Calculated properties

* SrMg2Bi2 (P-3m1), (0001) surface: DFT (r2SCAN) surface energy 0.5 J/m2
* perovskite CaSnO3: hybrid DFT (HSE06) computed band gap 4.3 eV [experimental value: band gap = 4.4 eV (orthorhombic perovskite)]